Computed values

Bi diffusion along the Σ5 (210)[001] symmetric tilt grain boundary in fcc Ir by r²SCAN (remark: this method missed its lab check) → segregation energy from its most stable site in bulk Ir (negative if bound) -2.40 eV